Compound; Space group; Functional; Remark; Dissociative chemisorption energy of NH3 with neighbouring fragments, using the run's exchange-correlation functional [eV]
Co2 O8 Te3 (111); C2/c; DFT (r2SCAN); on (111), next to Co; 1.51